{"compound": "amorphous 3:1:2 indium-gallium-zinc oxide", "system": "Ga atom (bonded to 4 O; 3.91 Å from the defect) at an O vacancy holding one H (charge +1; as H on metal; the missing O was bonded to 3 In; nearest metals In at 2.0 Å, In at 2.0 Å, In at 2.2 Å, Ga at 3.5 Å and Zn at 3.7 Å)", "method": "r2SCAN", "remark": "not checked against measurements; a learned potential made the glass; without the cell's charged background, about 0.2 eV higher per unit of positive charge; with the core hole its sign may differ", "initial-state Ga 1s binding-energy shift (relative to its element's mean in the defect-free film) [eV]": -0.01, "initial-state Ga 1s binding-energy shift (relative to the same atom without the defect) [eV]": 0.05}
{"compound": "Ti in the Σ7 (0001) twist grain boundary of HCP Ru", "system": "replacing the least crowded ruthenium atom, one solute atom for every 1.33 nm²", "method": "r2SCAN", "remark": "this method missed its lab check", "segregation energy from a substitutional site in bulk Ru (negative if bound) [eV]": -0.36}
{"compound": "O vacancy holding two H in amorphous In-Zn oxide (In:Zn = 1:3)", "system": "per-site values, averaged", "method": "DD-PBE0", "remark": "a learned potential made the glass; not checked against measurements", "lowest single-hop barrier (charge 0, H moves among the metals) [eV]": 0.60}
{"compound": "freestanding anatase (I41/amd) TiO2 (110) slab with 18 cation layers", "system": "clean surface", "method": "r²SCAN+rVV10", "remark": "not checked against measurements", "effective coordination number in cation layer 7 (counted from the surface, mean of both faces)": 6.0, "effective coordination number in cation layer 8 (counted from the surface, mean of both faces)": 6.0, "effective coordination number in cation layer 9 (counted from the surface, mean of both faces)": 6.0}
{"compound": "CH2CHC adsorbate on Al3Ti(110), Al-terminated", "method": "optB88-vdW//rev-vdW-DF2", "remark": "the same calculation in rev-vdW-DF2 missed its lab check", "formation energy (against CH4(g) and H2(g)) [eV]": 3.20}
{"compound": "wurtzite-structure Al0.67Sc0.33N with 16.7% of its cation sites occupied by Ga", "system": "(0001) film, +1% epitaxial strain, one Al24Sc16Ga8N48 SQS supercell", "method": "r2SCAN", "remark": "not checked against measurements", "lattice constant a [Å]": 3.305, "lattice constant c [Å]": 5.005}
{"compound": "isolated slab with 4 metal-atom layers built from bulk ferroelectric Pca21 Hf0.5Zr0.5O2 in the (110) orientation", "system": "polar axis along c, alternating Hf and Zr planes, clean surfaces", "method": "HSE06 on r²SCAN+rVV10 geometries", "remark": "not checked against measurements", "surface energy (mean of both faces) [J/m²]": 1.51, "energy relative to the bulk monoclinic (P21/c) phase [meV per cation]": 934.8, "energy of the crystal that it was cut from relative to the bulk monoclinic (P21/c) phase [meV per cation]": 67.1, "magnitude of the difference between its faces' vacuum levels [eV]": 0.01}
{"compound": "SiH2F2* dissociation to SiHF2* and H* on C54-phase TiSi2(131) with mixed Si/Ti termination (indexed with a < b < c)", "method": "r²SCAN+rVV10//rev-vdW-DF2", "remark": "not checked against measurements", "reaction energy (each species adsorbed separately) [eV]": -0.54}
{"compound": "amorphous 1:1:2 indium-gallium-zinc oxide", "system": "Zn atom (bonded to 4 O; 2.41 Å from the defect) at an O vacancy (charge +2; the missing O was bonded to 2 In and 2 Zn; nearest metals In at 2.0 Å, Zn at 2.4 Å, In at 2.5 Å, Zn at 3.2 Å and Zn at 3.3 Å)", "method": "HSE06 on r²SCAN geometries", "remark": "such values missed their lab check; a learned potential made the glass; includes a lasting rearrangement of the glass", "quadrupole coupling C_Q of ⁶⁷Zn [MHz]": -27.9}
{"compound": "reaction MoH2Cp2* → MoH2(Cp)* + (Cp)* on Mo(110) precovered with 4.6 NH per nm²", "system": "A = 1.75 nm²", "method": "rev-vdW-DF2", "remark": "this method missed its lab check on clean surfaces' barriers", "activation barrier from the adsorbed reactant [eV]": 0.26, "energy of the transition state relative to the gas-phase reactant [eV]": -3.59}
{"compound": "4H-SiC(0001), with one H on each top Si atom, after replacing 6.1 H per nm² by F", "system": "reaction H(surface) + HF(g) → F(surface) + H2(g), cell area 0.98 nm²", "method": "HSE06//r²SCAN+rVV10", "remark": "r2SCAN+rVV10 missed its lab check on metals; on the hexagonally stacked one of this polytype's two terraces", "mean reaction energy (from zero up to this coverage) [eV]": -1.14, "mean reaction energy (from 3.1 per nm² up to this coverage) [eV]": -1.12}
{"compound": "2H-molybdenum diselenide", "system": "Ru interstitial (Ru(i)), growth conditions chosen to minimise the dopant's formation energy, Ru chemical potential -0.09 eV referenced to the element", "method": "r²SCAN+rVV10 with HSE06 band edges", "remark": "a lower state may be missing; not checked against measurements", "formation energy with Fermi level at valence band top (charge +2) [eV]": 2.53, "formation energy with Fermi level at valence band top (charge +1) [eV]": 2.96, "formation energy with Fermi level at valence band top (charge 0) [eV]": 3.45, "formation energy with Fermi level at valence band top (charge -1) [eV]": 4.28, "formation energy with Fermi level at valence band top (charge -2) [eV]": 5.40, "formation energy with Fermi level in mid gap [eV]": 3.45}
{"compound": "gas-phase dissociation MoCl4(NCMe)2 → MoCl3(NCMe)2 + Cl", "system": "NCMe: acetonitrile", "method": "ωB97M-V//ωB97X-D3(BJ)", "remark": "not checked against measurements", "bond dissociation energy at 0 K [eV]": 2.78}
{"compound": "W(110) clean surface", "system": "reaction MoCl4* → MoCl3* + Cl* (further dissociation; following MoCl5 → MoCl4* + Cl*; the grafted Mo is bonded to four W of the surface), surface supercell of 1.13 nm²", "method": "rev-vdW-DF2//r²SCAN+rVV10", "remark": "not checked against measurements; a structure isn't fully relaxed", "reverse barrier [eV]": 0.02}
{"compound": "bare monoclinic HfO2(-111)", "system": "ordered monolayer of the carboxylic acid C7H6O2 (R-COOH → RCOO* + H*, R = phenyl, H* on a surface anion), 4.58 molecules per nm², 2 per cell", "method": "BEEF-vdW on rev-vdW-DF2 geometries", "remark": "this kind of calculation missed its lab check; such changes were mostly too negative", "change in work function on coating (the step in the vacuum level, with no band bending) [eV]": -1.94}
{"compound": "aqueous C2H4O7P2⁴⁻", "system": "singlet, protonated at alcohol O; ligand, in any protonation state: 1-hydroxyethane-1,1-diphosphonate", "method": "ωB97M-V/SMD//B3LYP-D4 with no outer waters", "HOMO energy [eV]": -8.536, "LUMO energy (may be a diffuse state) [eV]": 1.240, "continuum solvation energy [kJ/mol]": -3119.6, "dipole moment (about the center of mass) [D]": 9.44}
{"compound": "Si-substituted rutile TiO2 (1 Si_Ti per 16-f.u. cell)", "system": "stress-free, space group Fmmm, the ideal rutile cell's axes a ≤ b", "method": "PBEsol on r²SCAN+rVV10 geometries", "remark": "not checked against measurements", "mean Born effective charge of O along a [e]": -3.01, "mean Born effective charge of O along b [e]": -3.01, "mean Born effective charge of O along c [e]": -3.65}
{"compound": "hydrogenated amorphous silicon carbide (SiC:H) with 42% H (modelled as Si40C44H60)", "system": "reaction Si-CH3 + HCl → Si-Cl + CH4 of one molecule with one Si-CH3 bond, lowest found in a search over such bonds", "method": "r²SCAN on r²SCAN+rVV10 geometries", "remark": "barely checked against measurements; the glass is a bond-switching model; probably about 0.2 eV too low, to judge by coupled cluster on molecules", "transition-state energy (relative to the free gas and the empty glass) [eV]": 1.21}
{"compound": "L10 PdCd", "method": "HSE06", "remark": "not checked against measurements", "ballistic conductance per area (across the (001) plane) [×10¹⁵ S/m²]": 0.809, "ballistic conductance per area (across the (100) plane) [×10¹⁵ S/m²]": 0.602, "ballistic conductance per area (across the (110) plane) [×10¹⁵ S/m²]": 0.511, "ballistic conductance per area (across the (101) plane) [×10¹⁵ S/m²]": 0.634, "ballistic conductance per area (across the (111) plane) [×10¹⁵ S/m²]": 0.610, "ballistic conductance per area (mean over all planes) [×10¹⁵ S/m²]": 0.632}
{"compound": "gas-phase reaction La(NEtMe)3 → La(NEtMe)2 + NEtMe", "method": "CCSD(T)//PBE0-D3(BJ)", "remark": "not checked against measurements", "bond dissociation enthalpy at 298 K [kJ/mol]": 332.9}
{"compound": "the gas-phase reaction Hf(NH2)(NMe2)3 → Hf(NH2)(NMe2)2 + NMe2", "method": "CCSD(T)//PBE0-D3(BJ)", "remark": "not checked against measurements", "bond dissociation enthalpy at 298 K [kJ/mol]": 392.7}
{"compound": "O vacancy near the SiO2/Si0.5Ge0.5(001) interface, Si0.5Ge0.5 coherently strained to Si", "system": "a-SiO2, distance to interface 2: 0.7 Å, site coordination: 2 Si, EF = E_VBM(Si0.5Ge0.5), reference: O2 molecule", "method": "HSE06", "remark": "one site in one model; includes a wider rearrangement of the stack; the carrier is trapped on other atoms nearby; not converged with the cell's size; not checked against measurements", "formation energy (charge -2) [eV]": 8.65}
{"compound": "LiNbO3 (lithium niobate)", "space_group": "R3c, No. 161", "system": "LiNbO3-type, uniaxial compression along [0001], other stress components relaxed", "method": "r2SCAN", "transverse strain (along [2-1-10], at 12% compressive strain) [%]": 3.6, "transverse strain (along [2-1-10], at 14% compressive strain) [%]": 4.1, "transverse strain (along [2-1-10], at 16% compressive strain) [%]": 4.5}
{"compound": "wurtzite GaN with Ca on 25% of the cation sites and Hf on 25% of the cation sites", "system": "stress-free, one quasi-random Ga24Ca12Hf12N48 cell, uniform polarization reversal through the layered hexagonal structure", "method": "r²SCAN+rVV10", "volume per cation site (at the transition state) [Å³]": 26.22, "c/a ratio (at the transition state)": 1.298, "theoretical band gap (at the transition state) [eV]": 1.59}